formula	case	theory	remark	result
isolated neutral Na–Mo atom pair	lowest electronic state found, classical scattering by the repulsive part of the potential, by centre-of-mass energy	scalar-relativistic MP2	not checked against measurements; less sure, as one determinant describes the pair poorly	diffusion cross-section Q⁽¹⁾ at E = 100 eV 3.47 Å²; diffusion cross-section Q⁽¹⁾ at E = 300 eV 1.92 Å²; diffusion cross-section Q⁽¹⁾ at E = 1000 eV 0.953 Å²; diffusion cross-section Q⁽¹⁾ at E = 3000 eV 0.447 Å²
an isolated pair of neutral C and Zr atoms	lowest electronic state found, classical scattering by the repulsive part of the potential, by centre-of-mass energy	scalar-relativistic MP2	not checked against measurements; less sure, as one determinant describes the pair poorly	diffusion cross-section Q⁽¹⁾ at E = 100 eV 2.46 Å²; diffusion cross-section Q⁽¹⁾ at E = 300 eV 1.45 Å²; diffusion cross-section Q⁽¹⁾ at E = 1000 eV 0.668 Å²; diffusion cross-section Q⁽¹⁾ at E = 3000 eV 0.289 Å²
isolated neutral Sc–Zn atom pair	lowest electronic state found, classical scattering by the repulsive part of the potential, by centre-of-mass energy	scalar-relativistic CCSD(T)	not checked against measurements	diffusion cross-section Q⁽¹⁾ at E = 100 eV 3.49 Å²; diffusion cross-section Q⁽¹⁾ at E = 300 eV 2.03 Å²; diffusion cross-section Q⁽¹⁾ at E = 1000 eV 1.04 Å²; diffusion cross-section Q⁽¹⁾ at E = 3000 eV 0.532 Å²
isolated neutral He–Al atom pair	lowest electronic state found, classical scattering by the repulsive part of the potential, by centre-of-mass energy	scalar-relativistic MP2	not checked against measurements	diffusion cross-section Q⁽¹⁾ at E = 100 eV 1.11 Å²; diffusion cross-section Q⁽¹⁾ at E = 300 eV 0.451 Å²; diffusion cross-section Q⁽¹⁾ at E = 1000 eV 0.133 Å²; diffusion cross-section Q⁽¹⁾ at E = 3000 eV 0.0380 Å²
isolated neutral B–In atom pair	lowest electronic state found, classical scattering by the repulsive part of the potential, by centre-of-mass energy	scalar-relativistic MP2	not checked against measurements	diffusion cross-section Q⁽¹⁾ at E = 100 eV 2.55 Å²; diffusion cross-section Q⁽¹⁾ at E = 300 eV 1.44 Å²; diffusion cross-section Q⁽¹⁾ at E = 1000 eV 0.672 Å²; diffusion cross-section Q⁽¹⁾ at E = 3000 eV 0.285 Å²
isolated neutral P–Cd atom pair	lowest electronic state found, classical scattering by the repulsive part of the potential, by centre-of-mass energy	scalar-relativistic MP2	not checked against measurements	diffusion cross-section Q⁽¹⁾ at E = 100 eV 3.80 Å²; diffusion cross-section Q⁽¹⁾ at E = 300 eV 2.35 Å²
neutral Sn atom interacting with a second neutral Sn atom in vacuum	lowest electronic state found, classical scattering by the repulsive part of the potential, by centre-of-mass energy	scalar-relativistic ωB97M-V	not checked against measurements	diffusion cross-section Q⁽¹⁾ at E = 100 eV 5.44 Å²; diffusion cross-section Q⁽¹⁾ at E = 300 eV 3.59 Å²; diffusion cross-section Q⁽¹⁾ at E = 1000 eV 2.05 Å²; diffusion cross-section Q⁽¹⁾ at E = 3000 eV 1.11 Å²
isolated neutral Br–Rh atom pair	lowest electronic state found, classical scattering by the repulsive part of the potential, by centre-of-mass energy	scalar-relativistic r²SCAN	not checked against measurements	diffusion cross-section Q⁽¹⁾ at E = 100 eV 4.50 Å²; diffusion cross-section Q⁽¹⁾ at E = 300 eV 2.95 Å²; diffusion cross-section Q⁽¹⁾ at E = 1000 eV 1.63 Å²; diffusion cross-section Q⁽¹⁾ at E = 3000 eV 0.852 Å²
isolated neutral La–Pt atom pair	lowest electronic state found, classical scattering by the repulsive part of the potential, by centre-of-mass energy	scalar-relativistic PBE0	not checked against measurements	diffusion cross-section Q⁽¹⁾ at E = 100 eV 5.47 Å²; diffusion cross-section Q⁽¹⁾ at E = 300 eV 3.76 Å²; diffusion cross-section Q⁽¹⁾ at E = 1000 eV 2.26 Å²; diffusion cross-section Q⁽¹⁾ at E = 3000 eV 1.28 Å²
isolated neutral Cu–Rh atom pair	lowest electronic state found, classical scattering by the repulsive part of the potential, by centre-of-mass energy	scalar-relativistic MP2	not checked against measurements; less sure, as one determinant describes the pair poorly	diffusion cross-section Q⁽¹⁾ at E = 3000 eV 0.774 Å²
isolated neutral Sb–La atom pair	lowest electronic state found, classical scattering by the repulsive part of the potential, by centre-of-mass energy	scalar-relativistic ωB97M-V	not checked against measurements	diffusion cross-section Q⁽¹⁾ at E = 100 eV 6.26 Å²; diffusion cross-section Q⁽¹⁾ at E = 300 eV 3.87 Å²; diffusion cross-section Q⁽¹⁾ at E = 1000 eV 2.14 Å²; diffusion cross-section Q⁽¹⁾ at E = 3000 eV 1.14 Å²
an isolated pair of neutral S and I atoms	lowest electronic state found, classical scattering by the repulsive part of the potential, by centre-of-mass energy	scalar-relativistic CCSD(T)	not checked against measurements	diffusion cross-section Q⁽¹⁾ at E = 100 eV 4.62 Å²; diffusion cross-section Q⁽¹⁾ at E = 300 eV 2.72 Å²; diffusion cross-section Q⁽¹⁾ at E = 1000 eV 1.37 Å²
an isolated pair of neutral Ne and Ir atoms	lowest electronic state found, classical scattering by the repulsive part of the potential, by centre-of-mass energy	scalar-relativistic ωB97M-V	not checked against measurements	diffusion cross-section Q⁽¹⁾ at E = 100 eV 3.38 Å²; diffusion cross-section Q⁽¹⁾ at E = 300 eV 2.05 Å²; diffusion cross-section Q⁽¹⁾ at E = 1000 eV 1.07 Å²; diffusion cross-section Q⁽¹⁾ at E = 3000 eV 0.532 Å²
isolated neutral O–Se atom pair	lowest electronic state found, classical scattering by the repulsive part of the potential, by centre-of-mass energy	scalar-relativistic LDA	not checked against measurements	diffusion cross-section Q⁽¹⁾ at E = 100 eV 2.46 Å²; diffusion cross-section Q⁽¹⁾ at E = 300 eV 1.49 Å²; diffusion cross-section Q⁽¹⁾ at E = 1000 eV 0.697 Å²; diffusion cross-section Q⁽¹⁾ at E = 3000 eV 0.312 Å²
isolated neutral He–Ta atom pair	lowest electronic state found, classical scattering by the repulsive part of the potential, by centre-of-mass energy	scalar-relativistic MP2	not checked against measurements	diffusion cross-section Q⁽¹⁾ at E = 100 eV 1.71 Å²; diffusion cross-section Q⁽¹⁾ at E = 300 eV 0.891 Å²; diffusion cross-section Q⁽¹⁾ at E = 1000 eV 0.384 Å²; diffusion cross-section Q⁽¹⁾ at E = 3000 eV 0.155 Å²
an isolated pair of neutral Ar and Sb atoms	lowest electronic state found, classical scattering by the repulsive part of the potential, by centre-of-mass energy	scalar-relativistic MP2	not checked against measurements	diffusion cross-section Q⁽¹⁾ at E = 100 eV 4.71 Å²; diffusion cross-section Q⁽¹⁾ at E = 300 eV 2.76 Å²; diffusion cross-section Q⁽¹⁾ at E = 1000 eV 1.40 Å²; diffusion cross-section Q⁽¹⁾ at E = 3000 eV 0.683 Å²
isolated neutral N–Ta atom pair	lowest electronic state found, classical scattering by the repulsive part of the potential, by centre-of-mass energy	scalar-relativistic PBE0	not checked against measurements	diffusion cross-section Q⁽¹⁾ at E = 100 eV 2.63 Å²; diffusion cross-section Q⁽¹⁾ at E = 300 eV 1.65 Å²; diffusion cross-section Q⁽¹⁾ at E = 1000 eV 0.849 Å²; diffusion cross-section Q⁽¹⁾ at E = 3000 eV 0.406 Å²
isolated neutral Ir–Au atom pair	lowest electronic state found, classical scattering by the repulsive part of the potential, by centre-of-mass energy	scalar-relativistic CCSD(T)	not checked against measurements; less sure, as one determinant describes the pair poorly	diffusion cross-section Q⁽¹⁾ at E = 100 eV 5.66 Å²; diffusion cross-section Q⁽¹⁾ at E = 300 eV 3.79 Å²
isolated neutral Ar–Rh atom pair	lowest electronic state found, classical scattering by the repulsive part of the potential, by centre-of-mass energy	scalar-relativistic ωB97M-V	not checked against measurements	diffusion cross-section Q⁽¹⁾ at E = 100 eV 3.86 Å²; diffusion cross-section Q⁽¹⁾ at E = 300 eV 2.39 Å²; diffusion cross-section Q⁽¹⁾ at E = 1000 eV 1.29 Å²; diffusion cross-section Q⁽¹⁾ at E = 3000 eV 0.629 Å²
an isolated pair of neutral Li and Zn atoms	lowest electronic state found, classical scattering by the repulsive part of the potential, by centre-of-mass energy	scalar-relativistic r²SCAN	not checked against measurements	diffusion cross-section Q⁽¹⁾ at E = 100 eV 1.58 Å²; diffusion cross-section Q⁽¹⁾ at E = 300 eV 0.791 Å²; diffusion cross-section Q⁽¹⁾ at E = 1000 eV 0.315 Å²; diffusion cross-section Q⁽¹⁾ at E = 3000 eV 0.122 Å²
isolated neutral Sc–Sb atom pair	lowest electronic state found, classical scattering by the repulsive part of the potential, by centre-of-mass energy	scalar-relativistic r²SCAN	not checked against measurements	diffusion cross-section Q⁽¹⁾ at E = 100 eV 4.75 Å²; diffusion cross-section Q⁽¹⁾ at E = 300 eV 2.83 Å²; diffusion cross-section Q⁽¹⁾ at E = 1000 eV 1.44 Å²; diffusion cross-section Q⁽¹⁾ at E = 3000 eV 0.729 Å²
isolated neutral Si–Ru atom pair	lowest electronic state found, classical scattering by the repulsive part of the potential, by centre-of-mass energy	scalar-relativistic PBE0	not checked against measurements	diffusion cross-section Q⁽¹⁾ at E = 100 eV 3.60 Å²; diffusion cross-section Q⁽¹⁾ at E = 300 eV 2.23 Å²; diffusion cross-section Q⁽¹⁾ at E = 1000 eV 1.12 Å²; diffusion cross-section Q⁽¹⁾ at E = 3000 eV 0.538 Å²
isolated neutral Ta–Os atom pair	lowest electronic state found, classical scattering by the repulsive part of the potential, by centre-of-mass energy	scalar-relativistic r²SCAN	not checked against measurements	diffusion cross-section Q⁽¹⁾ at E = 100 eV 4.95 Å²; diffusion cross-section Q⁽¹⁾ at E = 300 eV 3.46 Å²; diffusion cross-section Q⁽¹⁾ at E = 1000 eV 2.13 Å²; diffusion cross-section Q⁽¹⁾ at E = 3000 eV 1.27 Å²
isolated neutral O–Tc atom pair	lowest electronic state found, classical scattering by the repulsive part of the potential, by centre-of-mass energy	scalar-relativistic CCSD(T)	not checked against measurements	diffusion cross-section Q⁽¹⁾ at E = 100 eV 2.45 Å²; diffusion cross-section Q⁽¹⁾ at E = 300 eV 1.55 Å²; diffusion cross-section Q⁽¹⁾ at E = 1000 eV 0.803 Å²